First-principles data

At the r2SCAN level, CoBi₂O₆ [P-31m] shows a magnetic moment of 0.34 μB per atom.

According to PBEsol, Ti₂Mn₂Co₂AlGe [P-4m2] has a magnetic moment of 0.10 μB per atom.

At the PBEsol+SOC level, Fe4Pt [I4/m] (spins up-up-down) shows a magnetic moment of 0.44 μB per atom.

According to PBEsol, MgMoF₆ [P6₃/mmc] has a magnetic moment of 0.23 μB per atom.

According to r2SCAN, CoNiPt₂ [P-6m2] (constrained to the CoNiCu₂ lattice) has a magnetic moment of 0.77 μB per atom.

According to PBEsol, FeMg₆Ge₂ [P-62m] ((11-20) in-plane biaxial strain of -3%) has a magnetic moment of 0.16 μB per atom.

In experiments on MnGe (B20, P213), the saturation moment per atom is 0.95 μB (in a saturating field, 5 K, approximate; field-induced technical saturation above about 13 T, helimagnet, magnetization curves). According to r2SCAN, B20 manganese monogermanide (up-up-down-down magnetic structure) has a magnetic moment of 0.00 μB per atom.

At the HSE06 level, LuVNO [P4/mmm] (biaxially strained by +4.5% in the (001) plane, cell otherwise fixed) shows a magnetic moment of 0.00 μB per atom.